Computed values

phosphosilicate glass (P/Si molar ratio 0.125, simulated as Si32P4O74), one Ne atom, energetically preferred site in one glass model, centered 2.93 Å from the nearest atom of the unperturbed network, closest approach Ne–O at 2.94 Å by r2SCAN on r2SCAN+rVV10 geometries (remark: not checked against measurements; the glass is a bond-switching model) => insertion energy (from the gas phase, negative when bound) -0.06 eV
a 6-atom Ir cluster on monolayer WSe2, lowest heaped or upright form by r2SCAN+rVV10 => shortest Ir-Ir distance in the cluster 2.35 Å, min. distance to a surface selenium atom 2.34 Å, cluster net charge from Bader analysis -0.04 e, total Hirshfeld spin moment of the cluster 3.8 μ_B, cluster–support adhesion energy, E_adh (gas-phase cluster fixed in the adsorbed geometry as reference, positive for binding) 4.25 eV
gas-phase dissociation AsH2(tBu) → AsH2 + tBu by CCSD(T)//ωB97X-D3(BJ) (remark: not checked against measurements) => bond dissociation energy at 0 K 2.44 eV
Hf6NiSb2 (No. 189), structure optimized with r2SCAN by PBEsol => product of bulk resistivity and electron mean free path for current along a, with constant mean free path 73.7 ×10⁻¹⁶ Ω m², (ρ₀λ)_c, constant mean free path 7.04 ×10⁻¹⁶ Ω m², constant-mean-free-path ρλ (harmonic mean over the three principal axes) 17.7 ×10⁻¹⁶ Ω m²
pair of neutral F and Y atoms in vacuum, lowest unrestricted SCF solution located by scalar-relativistic PBE0 (remark: unlike r2SCAN's) => N_α − N_β at R = 0.3 Å 2, N_α − N_β at R = 0.35 Å 2, N_α − N_β at R = 0.4 Å 2, N_α − N_β at R = 0.45 Å 2, N_α − N_β at R = 0.5 Å 2, N_α − N_β at R = 0.6 Å 2
diamond cubic elemental silicon (No. 227), copper substitutional (Cu_Si), charge 0, spin 1/2, about Cs symmetry, nucleus: Si with 4 Si at 2.35 to 2.36 Å, 3.86 Å from the atom with the most spin, mean of 2 alike by DD-PBE0 on HSE06 geometries (remark: not the lowest state that a search found; not HSE06's ground state; may be spin-contaminated; sensitive to the k-mesh) => integrated spin magnetization in the atom's Voronoi volume 0.028 electrons
silicon(IV) oxide (No. 152), α-quartz phase, tensile loading in the [10-11] direction, remaining stresses relaxed to zero by PBEsol (remark: the same calculation in r2SCAN missed its lab check; the indices depend on the axes' setting, which may be turned 180° about c from the usual one) => ideal strength in tension (first peak of the true stress vs. strain curve) 46.9 GPa
bare (001) face of TiSi2 in the C54 structure (Strukturbericht notation), reaction [C6H6N]* + HfCl4 → Cl* + [C6H6N]HfCl3 at a full inhibitor layer of aniline (bound by aniline → C6H6N* + H*; 4.5 per nm²), less one molecule per cell,, 1.57 nm² surface unit cell, gas-phase pressure of 10 Pa by transition-state theory on r2SCAN+rVV10 (remark: not checked against measurements; from a constrained structure, not a true saddle; the products lie above the transition state; the slab has a lower form; with estimated vibrations) => Arrhenius activation energy of the surface reaction starting from the adsorbed state at 250 °C 0.57 eV, base-10 logarithm of the Arrhenius A factor for reaction from the adsorbed precursor state in s⁻¹ at 250 °C 13.1, log k (base 10, k in s⁻¹) for the surface reaction from the adsorbed state at 250 °C 7.6, log10 of the reaction probability at 250 °C -3.9
CuAu-I ordered As2GaIn, niobium atom occupying a gallium lattice site (Nb_Ga), M_tot = 1 μ_B at q = +1, M_tot = 2 μ_B at q = 0 by HSE06 (remark: such barriers missed their lab check, and real ones can be far lower) => classical electron trapping barrier from configuration-coordinate potential energy curves, defect charge +1 before capture 0.03 eV, Marcus barrier for electron capture in charge state +1 0.03 eV, hole capture barrier E_b (classical, CCD, initial charge state q = 0) 0.16 eV, ΔE_b for h⁺ capture (Marcus), initial charge state 0 0.16 eV
bulk SiGe (F-43m) in which Sn substitutes for 6.25% of the Ge (N_Sn = 1.5×10²¹ cm⁻³), ordered alloy, periodic dopants in charge state q = 0, undoped lattice parameters from r2SCAN, w/o SOC by TASK on r2SCAN geometries (remark: not checked against measurements) => Ω_cell × rms electron–dopant matrix element M_kk′ for k and k′ 1.13 Å⁻¹ apart at 0.07 eV from the band edge 23 eV Å³
Ru(Me-amd)2(CO)2 adsorbed on Ru/Si-terminated CsCl-type RuSi(110), Me-amd: N,N'-dimethylacetamidinate by optB88-vdW//rev-vdW-DF2 (remark: the same calculation in rev-vdW-DF2 missed its lab check on binding energies) => adsorption Gibbs free energy ΔG_ads(T, p) at T = 200 °C and p = 10 Pa, harmonic approximation 0.41 eV, adsorption Gibbs free energy ΔG_ads(T, p) at T = 300 °C and p = 10 Pa, harmonic approximation 0.74 eV, adsorption Gibbs free energy ΔG_ads(T, p) at T = 400 °C and p = 10 Pa, harmonic approximation 1.06 eV
copper dialuminide (No. 140), nickel atom occupying an aluminum lattice site (Ni_Al) by r2SCAN => Ni Bader charge -0.67 e, Ni magnetic moment 0.0 μ_B, relaxation volume ΔV_rel -6.7 Å³, closest Ni-Al contact 2.49 Å, closest Ni-Cu contact 2.61 Å